## CuSrSi (P63/mmc), (10-13) face, slab: large
r2SCAN results
r²SCAN adsorption energy of NH3: -0.88 eV

## MoB2 (P63/mmc), slab: large
r2SCAN results
remark: −1.09 eV and −1.05 eV on other faces
r²SCAN adsorption energy of NH3: -1.26 eV